First-principles data

Calculations on NaLiO (F$\bar{4}$3m) with SevenNet-l3i5+D3(BJ) (machine-learned potential) (remark: doubtful: the cell and its end members may not have kept one structure) yield a formation energy referenced to the Fm$\bar{3}$m phases of Na$_2$O and Li$_2$O of 137.1 meV/atom.